Calculated properties

HSE06 hybrid DFT gives monoclinic HfO2, space group P21/c, doped with lead (9.38% of cation sites) and containing 4.69% compensating oxygen vacancies (stress-free, one quasi-random Hf29Pb3O61 cell) (remark: not checked against measurements) a computed electronic band gap (counting any defect levels) of 3.91 eV.
DD-PBE0 on r2SCAN+rVV10 geometries predicts that TiO2:Y (rutile, 2 Y_Ti + 1 V_O in 8 f.u.) (lowest arrangement found, (110) film at +2% biaxial strain, space group Imm2) (remark: not checked against measurements; for one orientation of the dopants) has a computed electronic band gap of 4.04 eV.